DFT results

DFT (PBEsol) run on Cd2SnGeO6 in R3 (remark: doubtful: it includes the strain energy of another functional's geometry) finished: E_form = -1.50 eV/atom
DFT (PBE) run on Mn2Sn2Ge in Cmce finished: E_form = 0.06 eV/atom
DFT (PBE) run on TaNbN₂ in Imm2 (remark: doubtful: it includes the strain energy of another functional's geometry) finished: E_form = -1.12 eV/atom
DFT (PBEsol) run on GeSiO₄ in Cc finished: E_form = -2.27 eV/atom
PBE+U run on Co₂TaNbO₈ in C2/m finished: E_form = -2.31 eV/atom
MACE-MPA-0 (machine-learned potential) run on TaSi2C3 in P3m1 finished: E_form = -0.05 eV/atom
rev-vdW-DF2 run on SnSi₄C₃Ge₂ in R3m finished: E_form = 0.10 eV/atom
MACE-MPA-0 (machine-learned potential) run on PtAgCuAl in Pmmm finished: E_form = -0.38 eV/atom
revPBE run on beta-carborundum (remark: doubtful: it includes the strain energy of another functional's geometry) finished: E_form = -0.27 eV/atom; vs lab value: formation enthalpy = -62.7 kJ/mol (3C, 298 K)
TPSS run on BiGaS₃, ultrathin sheet (remark: doubtful: it includes the strain energy of another functional's geometry) finished: E_form = -0.43 eV/atom
PET-MAD-S 1.6 (machine-learned potential) run on Ga₆SbPSe₄ in C2/m finished: E_form = -0.29 eV/atom
PET-MAD-S 1.6 (machine-learned potential) run on In₂PSb in P3m1 finished: E_form = -0.24 eV/atom